TASK gives oxygen vacancy near the a-Al2O3/a-InGaZnO4 interface (site with 1 Ga, 2 In and 1 Zn neighbors in amorphous InGaZnO4, 2.5 Å away from interface 2) (remark: one site in one model; shallow levels aren't counted; a nearby site is lower; a lower state of another sort isn't counted; a lower structure may be missing) a most stable defect charge state with the Fermi energy at the amorphous InGaZnO4 valence-band edge of 2 e and a q(E_F = E_CBM), a-InGaZnO4 of 0.00 e.
RPBE//rev-vdW-DF2 predicts that CH2CH on CH3C-precovered Ir(111) (3.9 CH3C/nm²) (periodic surface cell of 1.03 square nanometres) (remark: the same calculation in rev-vdW-DF2 missed its lab check on clean surfaces; an adsorbed state may be short-lived) has a change in adsorption energy relative to the clean surface (positive = weaker binding) of 0.39 eV.
ωB97M-V//ωB97X-D3(BJ) gives gaseous As(iPr)Cl2 (name: dichloro(isopropyl)arsine) (remark: not checked against measurements) an adiabatic ionisation potential (AIP) of 9.04 eV, an electron affinity E(optimized neutral) − E(optimized anion) of 1.41 eV and a vertical detachment energy (VDE) of the anion of 3.38 eV.
DFT (PBEsol) predicts that the amorphous phase of Ru35Al65 (melt-and-quench method) (remark: one sample is partly crystalline; a learned potential made the glass) has a typical distance from each Ru atom to its closest Ru neighbor of 2.96 angstrom, a typical nearest-neighbor distance d_NN from Ru sites to Al atoms of 2.45 angstrom and a typical distance from each Al atom to its closest Al neighbor of 2.62 angstrom.
LAK on r²SCAN geometries predicts that SnO2:Bi (P42/mnm, 4.17% of the Sn sublattice, [Bi] = 1.1×10²¹ cm⁻³) (periodic dopants in the neutral charge state, lattice vectors of the r2SCAN-relaxed undoped host, spin-orbit effects omitted) (remark: not checked against measurements; its carriers are neither clearly free nor bound) has a computed ⟨E⟩ − E_v of the minority-spin impurity band in the bandgap of 2.11 eV, a computed E_min − E_V for the minority-spin impurity band in the band gap of 1.62 eV, a computed upper limit of the minority-spin band of impurity gap states above the valence-band maximum (VBM) of 2.24 eV, a minority-spin (↓) in-gap IB filling of 0.0 %, a fraction of the minority-spin in-gap impurity band localized on Bi of 30 % and a percentage of the dopant-induced minority-spin band in the gap residing on the atoms next to bismuth of 43 %.
vdW-DF2 predicts that bis(bis(trimethylsilyl)amido)germanium adsorbed on bare Cu(111) (adsorbed as the whole molecule, 0.67 per square nanometre) (remark: the same calculation in r2SCAN+rVV10 missed its lab check) has an adsorption energy, defined as E(adsorbate/surface) − E(surface) − E(free adsorbate) of -0.78 eV.
ωB97M-V//ωB97X-D3(BJ) predicts that the gas-phase dissociative electron attachment e⁻ + HfCl3(Me-amd) → HfCl2(Me-amd)⁻ + Cl (Me-amd: N,N'-dimethylacetamidinato) (remark: not checked against measurements) has a reaction threshold energy from thermochemistry at 0 K of 4.68 eV.
r²SCAN+rVV10 predicts that the reaction Hf(NMe2)4 → Hf(NMe2)3* + NMe2* (Hf(NMe2)4 = tetrakis(dimethylamido)hafnium) at a full inhibitor layer of 1,3-dimethylimidazol-2-ylidene (bound by IMe → C5H7N2* + ½ H2; 3.4 per nm²) on clean W(110) (1.48 nm² periodic slab model) (remark: not checked against measurements) has a transition-state energy relative to the separated reactants of 1.97 eV, an activation barrier from the adsorbed state of 2.72 eV, a transition-state energy difference between the inhibited and uninhibited surfaces (inhibited − uninhibited, each at its best site) of 5.55 eV and an E(adsorbed products) − E(separated reactants) of 1.66 eV.
HSE06 on r²SCAN+rVV10 geometries predicts that a free-standing (111) film of 3 cation layers cut from monoclinic (P21/c) HfO2 (in-plane lattice relaxed, with areas as cut, bare) (remark: not checked against measurements) has a γ_surf (mean of both faces) of 1.23 J m⁻², a relative energy with the bulk monoclinic (P21/c) phase set to zero of 621.7 meV per cation and an absolute electrostatic potential energy difference between the vacuum regions on either side of the slab of 0.00 eV.
harmonic transition-state theory on optB88-vdW//rev-vdW-DF2 gives the reaction CH3C(C)CHC(CH)CH3* + O* → CH3C(C)CHC(C)CH3* + OH* on the Ru(0001) surface (remark: the same calculation in rev-vdW-DF2 missed its lab check on barriers) a log10 of the forward rate constant in site⁻¹ s⁻¹ at 200 °C and unit coverages of -0.8, a log10 of the forward rate constant in site⁻¹ s⁻¹ at 300 °C and unit coverages of 1.7, a log10 of the forward rate constant in site⁻¹ s⁻¹ at 400 °C and unit coverages of 3.5 and a 300 °C reverse rate constant per site at unit coverages, log10(k/s⁻¹) of 3.9.
RPBE//r²SCAN+rVV10 predicts that the reaction Si-H* + Hf(NEt2)4 → Si-Hf(NEt2)3* + HNEt2 (ligand exchange on a hydrogen-ended surface) on Si(100) (2×1) surface with two H per dimer, one on each dimer atom (1.18 nm² simulation cell) (remark: not checked against measurements) has an E_ads before reaction (negative = bound) of 0.60 eV, a net reaction energy including product desorption, from separated reactants to separated products of 0.78 eV, a reaction energy for the lowest-energy site found, between separated reactants and separated products of 0.87 eV, a reaction energy from separated reactants to adsorbed products, before desorption of 1.80 eV and a desorption energy of the gas-phase product of -1.02 eV.
a collision-limit estimate on ωB97M-V//PBE0-D3(BJ) gives the gas-phase reaction GeF4(NH3) → GeF4 + NH3 (remark: not checked against measurements) a log10(k∞,max/s⁻¹) at 200 °C of 9.3, a log10(k∞,max/s⁻¹) at 300 °C of 10.6 and a log10(k∞,max/s⁻¹) at 400 °C of 11.6.
ωB97M-V//ωB97X-D3(BJ) predicts that the gas-phase dissociation InMe3(SMe2)⁻ (in loosely held pieces) → InMe3⁻ + Me2S (remark: not checked against measurements; the ion is at best metastable; a dipole-bound anion wouldn't show in this basis) has a fragmentation energy at 0 K of 0.25 eV.
LAK on r²SCAN geometries gives an In atom (bonded to 6 O at 2.10 to 2.49 Å) in amorphous ternary oxide containing indium and zinc in a mole ratio of 1 to 1 (pristine, quenched model 3) (remark: such values missed their lab check, which had only other elements; a learned potential made the glass) an indium-115 quadrupolar coupling C_Q of -223 MHz.
HSE06-D3(BJ) on r²SCAN+rVV10 geometries gives 2L α-In2Se3 (AbBcA/BaCcB, tetrahedral sides outward) (in-plane lattice strained -1% along both axes, site letters run upward, cations lowercase and anions uppercase) (remark: not checked against measurements; a layer's own planes slip at some shifts, so it may keep its form only by symmetry) an electrostatic potential step Δφ across the slab (vacuum above minus below) of 13.5 mV.
LAK + Boltzmann transport with a constant mean free path predicts that tetragonal Ag2BaSn2 [I4/mmm] (crystal structure from r2SCAN) (remark: the same calculation in r2SCAN missed its lab check) has an ordinary Hall coefficient R_0 at 295 K in a weak field parallel to a (negative for electron-like carriers) of 0.908 ×10⁻¹⁰ m³/C, a normal Hall coefficient at 295 K in a weak magnetic field parallel to c (negative for n-type conduction) of -0.356 ×10⁻¹⁰ m³/C and a 295 K ordinary Hall coeff. (low field, avg. over directions, − for electrons, + for holes) of 0.486 ×10⁻¹⁰ m³/C.
r²SCAN+rVV10//rev-vdW-DF2 predicts that the CCHCHCHC adsorbate on the Al/Rh-terminated RhAl(110) facet (remark: the same calculation in rev-vdW-DF2 missed its lab check) has a formation energy relative to CH4(g) and H2(g) of 7.19 eV.
LC-ωPBE-D3(BJ)/SMD//B3LYP-D4 predicts that aqueous Si–O scission in a Si(OSiH3)2F-OSiH3 cluster used to model SiO2 (H2O as the attacking species, H2PO4⁻ as the assisting anion) (3 extra explicit H2O, [etchant] = 1 M, associative pathway) (remark: this method missed its lab check) has a Gibbs energy of activation at 25 °C taken as the largest increase from the reactants or any preceding minimum of 53.8 kJ mol⁻¹ and a log10 of the pseudo-first-order Eyring rate constant per bond in s⁻¹ at 25 °C and 1 mol/L etchant of 3.4.
r²SCAN+rVV10 gives a vacuum-separated ZrO2 (011) slab containing 8 cation planes and constructed from the non-centrosymmetric orthorhombic structure (space group Pca2_1) (polarization along c, fluorine substituted for oxygen 2:1 on both surfaces, 2 O replaced per surface per 38 Å² cell) (remark: not checked against measurements; it may have no barrier to the lower form; only metastable) an electron potential energy in vacuum outside the positive polar surface minus that outside the negative one of -1.45 eV.
HSE06 on r²SCAN+rVV10 geometries gives Y:Hf0.5Zr0.5O2 in the antipolar Pbca phase, 18.8 cation% Y, with compensating V_O on 4.69% of O sites (zero pressure, one Hf13Zr13Y6O61 SQS) (remark: not checked against measurements; the antipolar phase is strongly distorted; a more distorted form of the stress-free antipolar phase is lower) a computed energy band gap (counting any defect levels) of 5.37 eV.
PBE0-D3(BJ) predicts that gaseous Zr(tBu)(OMe)3 has a total dipole moment of 1.91 D, an energy of the highest occupied molecular orbital of -5.87 eV, a computed HOMO-LUMO separation of 5.51 eV, a ZPVE of 638.6 kJ mol⁻¹, a S°(298 K) of 586 J/(mol K) and a wavenumber of the strongest IR-active mode in the harmonic approximation of 1208 cm-1.
RPBE on r²SCAN geometries predicts that Sb_Ta in a-Ta2N (site average) (remark: not checked against measurements; a learned potential made the glass) has a ΔE_sub, reference: bulk Sb, bulk Ta of 2.24 eV.
LAK on r²SCAN geometries predicts that an O atom (bonded to 1 In and 2 Ga; 3.01 Å from the defect) at interstitial H (charge -1; as a hydroxyl; nearest metals Zn at 2.6 Å, In at 2.6 Å, In at 2.7 Å, Ga at 3.0 Å and In at 3.4 Å) in amorphous InGaZnO4 quenched at 270 K/ps (remark: such values missed their lab check; a learned potential made the glass; metals trap two of the electrons, and in HSE06 such forms are almost never as stable as charge +1) has a ¹⁷O quadrupole coupling constant (C_Q) of 4.71 MHz.
rev-vdW-DF2 gives the band of the antisymmetric C-H stretch of CH3 bonded to N (the highest in wavenumber of 3 such; one mode per cell) at the reacting site after the step O-H* + O-Hf(C5H5)(NMe2)2* → (O)2Hf(C5H5)(NMe2)* + HNMe2 (earlier: HfCp(NMe2)3 binds at O-H and loses NMe2 as HNMe2) on amorphous SiO2 slab bearing 4.1 OH per square nanometer of surface (slab model with a cell area of 1.5 nm²) (remark: one small patch, and a learned potential made the glass; the product may have lower forms) an average bond length for the stretching mode of 1.100 angstrom.
rev-vdW-DF2 gives the reaction Rh(EtCp)(cod)* + O* → Rh(cyclo[CH2CH2CHCHCH2CHCHCH])(EtCp)* + OH* on Rh(211) (cod: 1,5-cyclooctadiene) a C–H distance in the transition state, breaking bond of 1.43 angstrom, a d_TS(H-O), forming bond of 1.18 angstrom, a magnitude of the TS imaginary frequency with the slab atoms held fixed of 1424 cm-1, a Q_ads^TS (Bader, net) of -0.40 e and a zero-point vibrational energy correction to the forward reaction barrier of -0.05 eV.
ωB97M-V//r²SCAN+rVV10 gives the reaction O-H* + SiMe3(NMe2) → O-SiMe3* + HNMe2 (SiMe3(NMe2) = (dimethylamino)trimethylsilane) on β-Si3N4(0001) with 6.0 OH and 6.0 NH per nm² (1.50 nm² cell) (remark: r2SCAN+rVV10 missed its lab check on barriers; a higher saddle may lie on the way; the saddle covers only part of the step; the slab has a lower form) an activation barrier from the adsorbed state of 0.46 eV and a transition-state energy relative to the separated reactants of -0.43 eV.
r²SCAN with HSE06 band edges gives interstitial W in zinc-blende BP [F-43m] (remark: a lower state may be missing) a no-phonon line energy for electron trapping by the defect in charge state +1 of 1.16 eV.
PBEsol + Landauer transport gives the hcp Ru(0001) / 4 atomic planes of bcc Ta(110) / CsCl-type NiAl(110) junction (bottom-up layer order, 15:12:8 surface meshes in the common cell, largest strain 2.5%, in-plane misorientation of close-packed rows 4° between layers 1 and 2 and 4° between layers 2 and 3) (remark: the same calculation in r2SCAN missed its lab check on sharp joins of pure metals; an idealized interface) an ASR (area-specific resistance) of 1.97 fΩ m², an average electron reflection coefficient, incident from the bottom Ru of 78.6 %, a R̄ for electrons incident from the upper NiAl of 64.7 % and a Landauer conductance per unit cross-sectional area of 0.3644 ×10¹⁵ S/m².
ωB97M-V//ωB97X-D3(BJ) predicts that the reaction BHCl2(g) + e⁻ → BHCl⁺(g) + Cl⁻(g) + e⁻ (remark: not checked against measurements) has a reaction threshold energy from thermochemistry at 0 K of 9.14 eV.
hybrid DFT (HSE06) gives tetragonal Rh2Si2Y [I4/mmm] (remark: not checked against measurements) a ρ₀λ product along a (constant mean free path approximation) of 20.5 ×10⁻¹⁶ Ω m², a c-axis ρ₀λ figure of merit in the constant-mean-free-path approximation of 11.7 ×10⁻¹⁶ Ω m² and a directionally averaged resistivity–mean free path product, constant-λ approximation of 16.4 ×10⁻¹⁶ Ω m².
LAK on r²SCAN geometries predicts that an In atom (bonded to 5 O at 2.02 to 2.26 Å) in amorphous In-Ga oxide (In:Ga = 2:1) (defect-free, quenched sample 1) (remark: such values missed their lab check, which had only other elements; a learned potential made the glass) has an indium-115 quadrupolar coupling C_Q of 121 MHz.
DFT (r2SCAN) predicts that a Si dangling bond (backed by three Si) with added H near the interface of Al2O3 on Si(001) (0.6 Å into the Si from interface 2, the lower (001) face of Si against Al2O3) (remark: one site in one model; a lower structure may be missing; the same calculation in HSE06 missed its lab check) has a passivation reaction energy ΔE_r (products minus reactants, H2 molecules as the atom reservoir, E_F at mid-gap of Si) of -1.16 eV.